Task: estimate the r²SCAN result for Gd2Sn in P63/mmc, hexagonal.
Answer: atomic volume 28.3 Å^3/atom

Task: estimate the r2SCAN+rVV10 result for Pb2VO3F2 in I4mm, tetragonal.
Answer: largest site-resolved magnetic moment 0.68 μ_B, saturation magnetic polarisation Js 0.00 T and energy advantage of parallel spin alignment over the best alternative arrangement -28 meV per magnetic atom